MACE-MPA-0 (machine-learned potential) predicts that CaFe2O6Ti (R3) has a shear modulus (Hill average) of 60.17 GPa, a Young's modulus (Hill average) of 159.9 GPa, an elastic constant C11 of 258.8 GPa, an elastic constant C12 of 134.5 GPa, an elastic constant C13 of 96.42 GPa and an elastic constant C33 of 235.1 GPa.